Computed values

Crystal  Space group  Method  Remark  Formation energy [eV/atom]  observed
NiSeS  P213  HSE06  doubtful: it includes the strain energy of another functional's geometry  -0.19  -
Zr6GaBi2  P-62m  HSE06  doubtful: it includes the strain energy of another functional's geometry  -0.57  -
tetragonal Ti2RuB2  P4/mbm, tetragonal  PBEsol  -  -0.94  -
BaGeOsO6  P312  PBEsol  -  -1.78  -
Rh12CoNi3  P4/mmm  r2SCAN  -  0.02  -
orthorhombic La3Ni2Si3  Cmcm, orthorhombic  MACE-MPA-0 (machine-learned potential)  -  -0.72  -
tetragonal HfTa2Ge2  P4/mbm, tetragonal  r²SCAN+SOC  doubtful: it includes the strain energy of another functional's geometry  -0.47  -
rhombohedral TiCoAl2  R-3m, rhombohedral  WC  doubtful: it includes the strain energy of another functional's geometry  -0.16  -
orthorhombic Ge2N2S  Cmc21, orthorhombic  SevenNet-0 (machine-learned potential)  -  -0.14  -
monoclinic Na2CN2  C2/m, monoclinic  SOGGA  doubtful: it includes the strain energy of another functional's geometry  -0.46  -
monoclinic Cs2AgCoI4Cl2  C2/m, monoclinic  r2SCAN  -  -1.11  -
cubic Hf6PdSb  Pm-3, cubic  LDA  -  -0.34  -
WZ AlAs  -  rSCAN  doubtful: it includes the strain energy of another functional's geometry  -0.64  AlAs (F-43m): formation enthalpy = -27.8 kcal/mol (298 K)
PbHgSSe  P3m1  PET-MAD-S 1.6 (machine-learned potential)  -  -0.44  -
monoclinic V4W5  C2/m, monoclinic  MACE-MPA-0 (machine-learned potential)  -  -0.09  -
tetragonal Fe4Co3Pd  I4/mmm, tetragonal  r2SCAN  doubtful: it relaxed to a cell whose proportions differ from the given one's by over 8%  -0.13  -